Computed values

1. aniline adsorbed on bare bixbyite In2O3(111), coverage 0.56 per nm², intact: RPBE-D3//r²SCAN+rVV10 adsorption energy (negative if bound) -1.37 eV
2. HNMe2 adsorbed on bare Cu(111), coverage 1.14 per nm², intact: r²SCAN+rVV10 (remark: this method missed its lab check) adsorption energy (negative if bound) -1.06 eV
3. NbCl5 adsorbed on bare α-Al2O3(0001), coverage 0.73 per nm², intact: ωB97M-V//r²SCAN+rVV10 (remark: not checked against measurements; at best metastable, as a reacted form is lower in r2SCAN+rVV10) adsorption energy (negative if bound) -3.13 eV
4. SiH4 adsorption on fluorinated monoclinic HfO2(001), bridging F coverage 7.6 nm⁻², molecular adsorbate, areal density 0.95 nm⁻²: HSE06-D3//r²SCAN+rVV10 (remark: not checked against measurements; one of several forms of this termination; the surface is metastable, as it has a lower form) adsorption energy (negative if bound) -0.49 eV